{"formula": "Pd3In2As", "sg": "Cmc21", "case": "(100) surface, 17.4 Å film", "xc": "GGA-PBEsol", "mean NN distance [Å]": 2.536, "shortest interatomic distance [Å]": 2.424}
{"formula": "ScHfN2", "sg": "P4/mmm", "case": "Sn substituting for Hf, 1 in 8", "xc": "r²SCAN+SOC", "remark": "doubtful: it includes the strain energy of another functional's geometry", "substitution energy E_sub [eV]": 6.60}
{"formula": "MnCo₂Ga₄", "sg": "P4/mmm", "case": "Vac_Mn (q = 0) defect, 28-atom cell", "xc": "r²SCAN+rVV10", "remark": "doubtful: the run may have ended in a false, metastable or unconverged electronic or spin state", "spin polarisation near the Fermi level [%]": -0.50, "M_tot per cell [Bohr magnetons]": 2.049}
{"formula": "AuNi5Te8", "sg": "I-4m2", "xc": "DFT-LDA", "N(E) within ~0.4 eV of EF [states/eV per atom]": 0.635}